First-principles data

pristine (10-10) face of AlN, ordered monolayer of the alcohol C8H18O (R-OH → RO* + H*, R = octyl, H* on a surface anion), 3.24 × 10¹⁴ molecules/cm², 1 per cell by rev-vdW-DF2 → number of gauche bonds in the tails 0 per cell, mean number of bonds to the surface 1 per molecule, bond length from the molecule's O to the surface's Al 1.75 Å
bare tetragonal SrTiO3(001), TiO2-ended, ordered monolayer of the sulfonic acid C12H26O3S (R-SO3H → RSO3* + H*, R = dodecyl, H* on a surface anion), 4.95 molecules per nm², 3 per cell by rev-vdW-DF2 → number of gauche bonds in the tails 0 per cell, mean number of bonds to the surface 1.33 per molecule, mean bond length from the molecule's O to the surface's Ti 2.00 Å
H-capped diamond(111), each top C atom bonded to exactly one H, ordered monolayer of the alkene C6H12 (C-H* + R-CH=CH2 → C-CH2CH2R*, R = butyl), 3.65 × 10¹⁴ molecules/cm², 1 per cell by rev-vdW-DF2 → number of gauche bonds in the tails 0 per cell, mean number of bonds to the surface 1 per molecule, bond length from the molecule's C to the surface's C 1.59 Å
bare CoSi2(111), ending in a Si-Co-Si trilayer, ordered monolayer of the thiol C10H5F17S (R-SH → RS* + ½ H2, R = 1H,1H,2H,2H-perfluorodecyl), 2.73 × 10¹⁴ molecules/cm², 1 per cell by rev-vdW-DF2 → number of gauche bonds in the tails 0 per cell, mean number of bonds to the surface 2 per molecule, bond length from the molecule's S to the surface's Si 2.21 Å, bond length from the molecule's S to the surface's Co 2.29 Å
pristine (110) facet of Nb, ordered monolayer of the carboxylic acid C19H38O2 (R-COOH → RCOO* + ½ H2, R = octadecyl), 3.72 × 10¹⁴ molecules/cm², 2 per cell by rev-vdW-DF2 (remark: a carboxylate has bent over, and binds through its carbon too) → number of gauche bonds in the tails 0 per cell, mean number of bonds to the surface 8 per molecule, mean bond length from the molecule's O to the surface's Nb 2.22 Å, mean bond length from the molecule's C to the surface's Nb 2.50 Å
clean β-Mo₂N (001) surface, ordered monolayer of the phosphonic acid C8H19O3P (R-PO(OH)2 → RPO3H* + ½ H2, R = octyl), 3.69 × 10¹⁴ molecules/cm², 2 per cell by rev-vdW-DF2 (remark: r2SCAN+rVV10's magnetism here may be an artefact; protons moved, so the layer isn't quite the equation's product) → number of gauche bonds in the tails 0 per cell, mean number of bonds to the surface 3 per molecule, mean bond length from the molecule's O to the surface's Mo 2.17 Å
unmodified ZrO₂(001) in the monoclinic phase, ordered monolayer of the phosphonic acid C10H6F17O3P (R-PO(OH)2 → RPO3H* + H*, R = 1H,1H,2H,2H-perfluorodecyl, H* on a surface anion), 3.73 × 10¹⁴ molecules/cm², 1 per cell by rev-vdW-DF2 → number of gauche bonds in the tails 0 per cell, mean number of bonds to the surface 3 per molecule, mean bond length from the molecule's O to the surface's Zr 2.33 Å
clean (101) facet of anatase-phase TiO₂, ordered monolayer of the sulfonic acid C10H5F17O3S (R-SO3H → RSO3* + H*, R = 1H,1H,2H,2H-perfluorodecyl, H* on a surface anion), 2.07 × 10¹⁴ molecules/cm², 2 per cell by rev-vdW-DF2 → number of gauche bonds in the tails 1 per cell, mean number of bonds to the surface 2 per molecule, mean bond length from the molecule's O to the surface's Ti 2.13 Å
pristine (111) facet of Al, ordered monolayer of the alkyne C14H26 (R-C≡CH → RCC* + ½ H2, R = dodecyl), 4.15 × 10¹⁴ molecules/cm², 2 per cell by rev-vdW-DF2 → number of gauche bonds in the tails 0 per cell, mean number of bonds to the surface 2 per molecule, mean bond length from the molecule's C to the surface's Al 2.17 Å
pristine (110) surface of rutile GeO₂, ordered monolayer of the alcohol C10H5F17O (R-OH → RO* + H*, R = 1H,1H,2H,2H-perfluorodecyl, H* on a surface anion), 3.74 × 10¹⁴ molecules/cm², 2 per cell by rev-vdW-DF2 (remark: sensitive to the slab's thickness; protons moved, so the layer isn't quite the equation's product) → number of gauche bonds in the tails 2 per cell, mean number of bonds to the surface 1 per molecule, mean bond length from the molecule's O to the surface's Ge 1.98 Å
pristine (110) surface of rutile SnO₂, ordered monolayer of the phosphonic acid C12H27O3P (R-PO(OH)2 → RPO3H* + H*, R = dodecyl, H* on a surface anion), 2.33 × 10¹⁴ molecules/cm², 1 per cell by rev-vdW-DF2 (remark: sensitive to the slab's thickness; protons moved, so the layer isn't quite the equation's product) → number of gauche bonds in the tails 0 per cell, mean number of bonds to the surface 2 per molecule, mean bond length from the molecule's O to the surface's Sn 2.06 Å
pristine (111) facet of Rh, ordered monolayer of the phosphonic acid C8H19O3P (R-PO(OH)2 → RPO3H* + ½ H2, R = octyl), 4.6 × 10¹⁴ molecules/cm², 2 per cell by rev-vdW-DF2 → number of gauche bonds in the tails 0 per cell, mean number of bonds to the surface 2 per molecule, mean bond length from the molecule's O to the surface's Rh 2.12 Å
pristine (0001) facet of Co, ordered monolayer of the carboxylic acid C7H5F9O2 (R-COOH → RCOO* + ½ H2, R = 1H,1H,2H,2H-perfluorohexyl), 2.72 × 10¹⁴ molecules/cm², 1 per cell by rev-vdW-DF2 → number of gauche bonds in the tails 0 per cell, mean number of bonds to the surface 2 per molecule, mean bond length from the molecule's O to the surface's Co 1.96 Å
pristine (110) face of RuAl, ordered monolayer of the phosphonic acid C12H27O3P (R-PO(OH)2 → RPO3H* + ½ H2, R = dodecyl), 3.19 × 10¹⁴ molecules/cm², 2 per cell by rev-vdW-DF2 (remark: r2SCAN+rVV10's magnetism here may be an artefact) → number of gauche bonds in the tails 0 per cell, mean number of bonds to the surface 2 per molecule, mean bond length from the molecule's O to the surface's Al 1.89 Å, mean bond length from the molecule's O to the surface's Ru 2.23 Å
pristine (111) facet of Ni, ordered monolayer of the carboxylic acid C13H23F3O2 (R-COOH → RCOO* + ½ H2, R = 12,12,12-trifluorododecyl), 4.81 × 10¹⁴ molecules/cm², 1 per cell by rev-vdW-DF2 → number of gauche bonds in the tails 0 per cell, mean number of bonds to the surface 2 per molecule, mean bond length from the molecule's O to the surface's Ni 1.94 Å
bare ZrN(100), ordered monolayer of the carboxylic acid C5H10O2 (R-COOH → RCOO* + ½ H2, R = butyl), 3.82 molecules per nm², 2 per cell by rev-vdW-DF2 → number of gauche bonds in the tails 0 per cell, mean number of bonds to the surface 2 per molecule, mean bond length from the molecule's O to the surface's Zr 2.21 Å